TASK predicts that O vacancy in the vicinity of the a-InGaZnO4/a-SiO2 interface (model no. 2) (0.5 Å from interface 2 in a-SiO2, coordinated by 1 Si and 2 Zn) (remark: one site in one model; a metastable level in HSE06; includes a wider rearrangement of the stack; the same calculation in HSE06 missed its lab check) has a (+1/0) charge transition level above the VBM of amorphous InGaZnO4 of 0.63 eV.